When the Si_{Al}-Mg_{Al} associate in θ-Al₂O₃ (charge +1, spin 1/2, on the Al site with 4 O at a mean 1.77 Å and the Al site with 6 O at a mean 1.93 Å, about C1 symmetry, nucleus: Al with 6 O at 1.87 to 1.96 Å, 1.96 Å from the atom with the most spin) is calculated with r2SCAN on HSE06 geometries (remark: HSE06, which gave the structure, may spread the hole too far), the quadrupole coupling eQVzz/h of ²⁷Al is 3.43 MHz and the net spin on the atom (in its Voronoi cell) is -0.006 electrons. When the Ti_{Al}-O_{N} associate in AlN (charge +1, spin 1/2, about Cs symmetry, nucleus: Al with 4 N at 1.87 to 1.90 Å, 3.16 Å from the atom with the most spin, mean of 2 alike) is calculated with r2SCAN on HSE06 geometries, the quadrupole coupling eQVzz/h of ²⁷Al is -2.15 MHz and the net spin on the atom (in its Voronoi cell) is 0.004 electrons.